Compound & Symmetry & Case & Functional & Volume per atom [Å^3/atom] \\
\hline
Ba3La6CoCu2 & #162 & P-31m configuration, 33% heteroatomic pairs & PBEsol & 36 \\